Simulation summary

formula  space group  system  method  remark  energy of formation [eV]
rhombohedral In7P6Sb  R3m  Sb_i[0] defect, 42-atom cell, from the pure elements  r²SCAN+D3(BJ)-ATM  doubtful: it includes the strain energy of another functional's geometry  2.8
MgYNi4  F-43m  neutral Ni-on-Y antisite, 24-atom cell, from the pure elements  PET-OMat-S (machine-learned potential)  -  2.6